{"formula": "Au(001) on La2SiO5(100) (X1 oxyorthosilicate structure)", "xc": "r2SCAN+rVV10", "film–substrate separation [Å]": 2.46}
{"formula": "InGaSb₂ (100) [zincblende (110)] covered by rhombohedral LaAlO₃ (101̄4)", "xc": "r2SCAN+rVV10 with HSE06 band edges", "VBM of the film relative to the substrate [eV]": -3.82, "CBM of the film relative to the substrate [eV]": 1.31}
{"formula": "PdCoO₂ (011̄5)/TaC (100), lattice match 2", "xc": "r2SCAN+rVV10", "work of separation (WoS) [J/m²]": 2.17, "shortest nearest-neighbor distance across the interface [Å]": 2.02, "work function of the film minus that of the substrate [eV]": 0.615}
{"formula": "Au (111)/Sr₃P₂O₈ (011̄5), lattice match 2", "xc": "r2SCAN+rVV10", "shortest nearest-neighbor distance across the interface [Å]": 2.38, "interface dipole barrier [eV]": 0.694}
{"formula": "KAs (001)/Na₂S (110), lattice match 2", "xc": "r2SCAN+rVV10", "work of separation (WoS) [J/m²]": 0.399, "shortest nearest-neighbor distance across the interface [Å]": 2.99, "interface dipole barrier [eV]": -0.681}
{"formula": "LaOF (100)/tetragonal BaTiO₃ (100), lattice match 3", "xc": "r2SCAN+rVV10", "work of separation (WoS) [J/m²]": 2.11, "shortest nearest-neighbor distance across the interface [Å]": 1.83, "interface dipole barrier [eV]": -1.69}
{"formula": "LaMg (100)/TaC (100)", "xc": "r2SCAN+rVV10", "work of separation (WoS) [J/m²]": 1.94, "shortest nearest-neighbor distance across the interface [Å]": 2.60, "work function of the film minus that of the substrate [eV]": -1.07}
{"formula": "tetragonal Cd₂AsBr", "sg": "#122", "case": "(1 0 1) slab", "xc": "r2SCAN+rVV10", "remark": "perhaps lowered by a distortion", "E_surf [J/m²]": 0.4}
{"formula": "CrIr on amorphous Al2O3", "xc": "r2SCAN", "remark": "a learned potential made the glass; this method failed a lab check: effective work function on HfO₂", "metal gate effective work function [eV]": 4.49}
{"formula": "LaP (100) covered by InP (110), lattice match 2", "xc": "r2SCAN+rVV10 with HSE06 band edges", "VBM of the film relative to the substrate [eV]": -1.08, "CBM of the film relative to the substrate [eV]": 0.229}
{"formula": "Fm-3m ThO2(110) on Cmc21 Ge2ON2(110)", "xc": "r2SCAN+rVV10", "work of separation (WoS) [J/m²]": 1.77, "shortest nearest-neighbor distance across the interface [Å]": 1.75, "interface dipole barrier [eV]": -2.39}
{"formula": "P-3m1 CaMg2Sb2(0001) on F-43m GaAs(111)B", "xc": "r2SCAN+rVV10", "work of separation (WoS) [J/m²]": 1.18, "shortest nearest-neighbor distance across the interface [Å]": 2.59, "interface dipole barrier [eV]": -1.54}
{"formula": "monoclinic LaTaN₃", "sg": "#14", "xc": "r2SCAN", "theoretical band-gap energy [eV]": 0.8}
{"formula": "KTaO₃ (110) covered by GaAs (110)", "xc": "r2SCAN+rVV10 with HSE06 band edges", "VBM of the film relative to the substrate [eV]": 3.69, "CBM of the film relative to the substrate [eV]": 1.57}
{"formula": "Fm-3m LaS(100) on Im-3m Fe(100)", "xc": "r2SCAN+rVV10", "work of separation (WoS) [J/m²]": 1.03, "shortest nearest-neighbor distance across the interface [Å]": 2.47, "work function of the film minus that of the substrate [eV]": -1.70}
{"formula": "WC (101̄0)/TaN (101̄0) [P6̄m2]", "xc": "r2SCAN+rVV10", "shortest nearest-neighbor distance across the interface [Å]": 2.23, "work function of the film minus that of the substrate [eV]": -0.0443}
{"formula": "Cmce Bi2TeO6(110) on P63mc BeO(10-10)", "xc": "r2SCAN+rVV10 with HSE06 band edges", "VBM of the film relative to the substrate [eV]": 0.962, "CBM of the film relative to the substrate [eV]": -5.67}
{"formula": "Ti₂O₃ (0001)/Cu (111)", "xc": "r2SCAN+rVV10", "work of separation (WoS) [J/m²]": 2.16, "shortest nearest-neighbor distance across the interface [Å]": 2.55, "work function of the film minus that of the substrate [eV]": -1.41}
{"formula": "Cu₂GeS₃ (010) covered by LiC (011)", "xc": "r2SCAN+rVV10 with HSE06 band edges", "VBM of the film relative to the substrate [eV]": -2.99, "CBM of the film relative to the substrate [eV]": 0.419}
{"formula": "PbTi₃O₇ (001) covered by Ag₃AsS₄ (010)", "xc": "r2SCAN+rVV10 with HSE06 band edges", "VBM of the film relative to the substrate [eV]": 0.706, "CBM of the film relative to the substrate [eV]": -0.992}
{"formula": "PbSe (111)/CsO (010)", "xc": "r2SCAN+rVV10", "work of separation (WoS) [J/m²]": 0.477, "shortest nearest-neighbor distance across the interface [Å]": 2.42, "interface dipole barrier [eV]": 1.19}
{"formula": "Fm-3m Pb(111) on R-3m KYS2(0001), fit 2", "xc": "r2SCAN+rVV10", "remark": "this method failed a lab check: work of separation", "work of separation (WoS) [J/m²]": 0.180}
{"formula": "NaInS₂ (101̄1) covered by MgBr₂ (0001)", "xc": "r2SCAN+rVV10 with HSE06 band edges", "VBM of the film relative to the substrate [eV]": -2.08, "CBM of the film relative to the substrate [eV]": 0.580}
{"formula": "Cs (110)/Au (111), lattice match 3", "xc": "r2SCAN+rVV10", "work of separation (WoS) [J/m²]": 1.14, "shortest nearest-neighbor distance across the interface [Å]": 3.31, "work function of the film minus that of the substrate [eV]": -3.10}
{"formula": "a-Al₂O₃–In₃Sn interface", "xc": "r2SCAN", "remark": "a learned potential made the glass", "vacuum WF of the gate electrode with the dielectric removed [eV]": 3.96, "unrelaxed work of separation [J/m²]": 0.442}
{"formula": "film of Pt (111) on Sr-terminated orthorhombic perovskite-structured SrZrO₃ (010)", "xc": "r2SCAN+rVV10", "remark": "this method failed a lab check: a work of adhesion's change between two substrates", "interfacial cleavage energy [J/m²]": 1.11, "metal–substrate work of adhesion W_a (not exceeding 2σ_metal) [J/m²]": 1.11, "angle of contact [degrees]": 118}
{"formula": "Te (101̄0) covered by PrAlO₃ (112̄0)", "xc": "r2SCAN+rVV10 with HSE06 band edges", "remark": "4f levels left out", "VBM of the film relative to the substrate [eV]": -2.88, "CBM of the film relative to the substrate [eV]": 2.15}
{"formula": "NaCl (100)/Bi₁₂SiO₂₀ (110)", "xc": "r2SCAN+rVV10", "work of separation (WoS) [J/m²]": 0.293, "shortest nearest-neighbor distance across the interface [Å]": 2.38, "interface dipole barrier [eV]": 0.447}
{"formula": "CsICl₂ (112̄0)/InSe (0001) [P6̄m2]", "xc": "r2SCAN+rVV10", "work of separation (WoS) [J/m²]": 0.226, "shortest nearest-neighbor distance across the interface [Å]": 3.76, "interface dipole barrier [eV]": 0.143}
{"formula": "Al (100)/MgGeO₃ (110)", "xc": "r2SCAN+rVV10", "shortest nearest-neighbor distance across the interface [Å]": 1.87, "interface dipole barrier [eV]": 0.696}
{"formula": "Fm-3m NiSi2(111) on Pc Ag2ZnSiS4(010)", "xc": "r2SCAN+rVV10", "shortest nearest-neighbor distance across the interface [Å]": 2.29, "interface dipole barrier [eV]": 0.122}
{"formula": "P6/mmm HfB2(10-11) on F-43m CuCl(110)", "xc": "r2SCAN+rVV10", "shortest nearest-neighbor distance across the interface [Å]": 2.03, "interface dipole barrier [eV]": -0.110}